Computed values

At the PBEsol ΔSCF on r²SCAN+rVV10 geometries level, an F atom (bonded to S; 2.6 Å above the adsorbate-free surface's top heavy atom) of intact adsorbed SF4 on hydroxylated ($\bar{1}$11) surface of monoclinic HfO$_2$ with 2.3 terminal and 2.3 bridging OH groups per nm² (coverage 0.76 per nm²) (remark: its lab check passed, but had no case like this; partly dissociated, with a bond stretched by over 18%; at best metastable, as a reacted form is lower) shows a core-level F 1s binding energy (from the vacuum level of the adsorbate-free surface, calibrated to one measured line) of 692.31 eV.